Simulation summary

| Crystal | Symmetry | Case | Functional | Density of states within about 0.4 eV of the Fermi level [states/eV per atom] |
|---|---|---|---|---|
| Rh6YSi4 | P-6m2 | Va_Rh (q = 0) (4-fold site), 33-atom cell | AM05 | 0.377 |